Simulation summary

Crystal; System; Functional; Remark; Result
amorphous InGaZnO4; "In atom (bonded to 5 O; 3.19 Å from the defect) at an O vacancy (charge +2; the missing O was bonded to 2 In and 1 Ga; nearest metals In at 2.3 Å, In at 2.5 Å, Ga at 3.0 Å, In at 3.2 Å and Ga at 3.4 Å)"; r2SCAN meta-GGA; "such values missed their lab check, which had only other elements; a learned potential made the glass"; "¹¹⁵In NMR quadrupolar coupling parameter C_Q -225 MHz; electric-field-gradient (EFG) asymmetry η 0.78"
In-Ga-Zn oxide (amorphous, 10:1:1 metal atomic ratio); "In atom (bonded to 6 O; 3.86 Å from the defect) at interstitial H (charge -1; as H on metal; nearest metals In at 1.8 Å, In at 2.1 Å, In at 2.8 Å, In at 2.8 Å and In at 2.8 Å)"; LAK on r²SCAN geometries; "such values missed their lab check, which had only other elements; a learned potential made the glass; usually not the lowest form at this charge"; ¹¹⁵In NMR quadrupolar coupling parameter C_Q 118 MHz